Simulation summary

compound, space group, case, functional, lattice parameter along the a axis [angstrom], lattice constant b [angstrom], unit-cell edge length c [angstrom], ρ_calc [g/cm³], average distance from each atom to its closest neighbor [angstrom], min. Ti–1NN distance [angstrom]
MoTi, C2/m, [001] axis strained uniaxially by +2.25%, LDA, 9.893, 3.076, 6.474, 7.808, 2.638, 2.628